Calculated properties

Nb2WMo (Cmmm) / r2SCAN / DOS within ~0.2 eV of EF: 0.597 states/eV per atom / ⟨vF⟩: 7.042 10⁵ m/s
CoPdGeSi (P21), (100) surface, 4.7 Å film / PBEsol / ⟨dNN⟩: 2.328 angstrom / film thickness measured between the outermost atomic centers: 2.977 angstrom / shortest interatomic distance: 2.273 angstrom
InGaAlN3 (P3m1), neutral V_Al (site 1 of 2), cell size N_atoms = 36 / PBE / average nearest-neighbor outward relaxation at the defect site: 0.386 angstrom / largest displacement of a host atom: 0.425 angstrom
rutile (TiO2), neutral V_Ti, 24-atom host supercell, O-rich regime / PBEsol / energy of formation: 5.86 eV
PtPI (P3m1), 2D form, thickness 1 layer / PBE+D3(BJ) / formation energy from the elements: -0.05 eV atom⁻¹
In2GaAl2P5 (R3m), (11-20) surface plane, 6.0 Å thick film / HSE06+D3(BJ) / conduction band minimum below the vacuum level: 4.61 eV
shandite-type Co3Sn2S2, neutral S_Co, vs. pure elements, 28 atoms/cell / revPBE (remark: doubtful: it includes the strain energy of another functional's geometry) / energy of formation: 3.43 eV
LiAgF2 (Pmn21), (110) surface plane, 8.5 Å thick film / SCAN / conduction band minimum below the vacuum level: 4.69 eV